CdHgBr2 [R-3m]
functional: r2SCAN+rVV10 shifted to the HSE06 gap
real part of the refractive index at 589 nm with the electric field perpendicular to c: 2.32
index of refraction along c at a wavelength of 589 nm: 2.30

NpTlLiF6 [P-31c]
functional: r2SCAN+U
formation energy per atom: -3.29 eV/atom

Al4Pt3La2Ge [P-4m2]
functional: r2SCAN
hyperbolic window width: 0.00 eV
mean ε2 over 800–2500 nm (interband only, no Drude term): 40

Ta2NiO6 [P321]
functional: r2SCAN+U shifted to the HSE06 gap
direct absorption onset at α = 1 μm⁻¹: 4.64 eV
calculated energy difference ΔE (absorption onset minus band gap): 0.27 eV
direct absorption onset at α = 10 μm⁻¹: 4.93 eV
589 nm absorption coefficient due to k-conserving transitions: 0.00 per μm
limiting efficiency of a 0.5-micrometre-thick solar cell based on the direct absorption spectrum: 0.0 %

Rb2SeBr4 [I4/mmm]
functional: r2SCAN+rVV10
electron eff. mass (ab plane): 0.46 m0
conduction-band effective mass along c: 29 m0

Pd2NiTa [I4/mmm]
functional: r2SCAN
absolute value of eQV_zz/h at the nickel nucleus: 28.2 MHz
highest zero-field quadrupole resonance frequency of the Ni nuclei: 14.1 MHz
palladium electric field gradient (Vzz): 1.88 ×10²¹ V/m²
asymmetry parameter η of the Pd EFG tensor: 0.00
absolute value of eQV_zz/h at the palladium nucleus: 30.0 MHz
highest zero-field quadrupole resonance frequency of the Pd nuclei: 9.01 MHz

GaV2Nb [P4/mmm]
functional: r2SCAN
number of electrons in occupied 4p states per Ga atom: 2.6
occupied Ga 4p band centre relative to EF: -2.88 eV

C16H14IN5 [P2_1]
functional: r2SCAN+rVV10
shortest H–N bond length: 1.02 Å
shortest C–H bond length: 1.08 Å
N–N nearest-neighbor distance: 1.29 Å
shortest C–N bond length: 1.33 Å
C–C nearest-neighbor distance: 1.39 Å
shortest C–I bond length: 2.11 Å

NbTi2Ge6 [C222]
functional: r2SCAN
intensity reflection coefficient at 450 nm: 56 %
intensity reflection coefficient at 550 nm: 56 %
intensity reflection coefficient at 633 nm: 55 %
intensity reflection coefficient at 650 nm: 55 %

BiAg5Mg6 [Immm]
functional: r2SCAN
bismuth electric field gradient (Vzz): -8.15 ×10²¹ V/m²
asymmetry parameter η of the Bi EFG tensor: 0.07
absolute value of eQV_zz/h at the bismuth nucleus: 83.2 MHz
highest zero-field quadrupole resonance frequency of the Bi nuclei: 13.9 MHz

Ga2IrLa2 [C2/m]
functional: r2SCAN
unscreened Drude plasma frequency ħω_p: 2.97 eV
lowest principal unscreened plasma frequency: 2.67 eV
lowest plasmon frequency: 13.04 eV
αs (opaque sample): 43 %
light transmittance τv of a 10 nm layer: 25 %
hyperbolic window width: 0.00 eV

Zr2NpCaO8 [Cmmm]
functional: r2SCAN
me* along b: 17 m0
conduction-band effective mass along c: 24 m0
electron m* (∥ a): 25 m0

RhW3B3 [Cmcm]
functional: r2SCAN
formation energy per atom: -0.36 eV/atom

V8Zr3Hf [R3m]
functional: r2SCAN
V–V nearest-neighbor distance: 2.59 Å
shortest Hf–V bond length: 3.05 Å
shortest Zr–V bond length: 3.05 Å

Rh9Fe2Mn [P4/mmm]
functional: r2SCAN
formation energy per atom: -0.15 eV/atom

ScCa2SrSe4 [P2/m]
functional: r2SCAN+rVV10
number of electrons in occupied 3d states per Sc atom: 1.8
occupied Sc 3d band centre relative to EF: -3.08 eV
number of electrons in occupied 4p states per Se atom: 5.2
occupied Se 4p band centre relative to EF: -4.31 eV